Simulation summary

Crystal	Space group	System	Theory	Remark	Smallest-magnitude eigenvalue of the ¹²⁵Te hyperfine tensor A [MHz]	¹²⁵Te Ayy (principal hyperfine value intermediate in magnitude) [MHz]	¹²⁵Te hyperfine tensor eigenvalue largest in magnitude [MHz]
zincblende gallium arsenide	No. 216	complex of antisite Ga on the As sublattice and a Te atom occupying an As lattice site, charge 0, spin 1/2, about Cs symmetry, nucleus: Te with 4 Ga at 2.67 to 2.77 Å, part of the defect, 3.94 Å from the atom with the most spin	HSE	the isotropic part lacks core polarization; in a test radical the isotropic part was over 25% off the all-electron value	-126	-132	-300